Simulation summary

| crystal | space group | theory | average electronic part of the relative permittivity | n$_∞$ (orientational average) |
|---|---|---|---|---|
| monoclinic Mg$_5$ZnSSe$_2$Te$_3$ | Pm, No. 6 | r²SCAN+D4 | 4.985 | 2.233 |
| Mg3HfZr2Ir3Al3 | Imm2 | DFT-PBEsol | 19.00 | 4.359 |